First-principles data

FeMo2O4 in I41/amd; r²SCAN+U; shear modulus 41 GPa; Young's modulus 113 GPa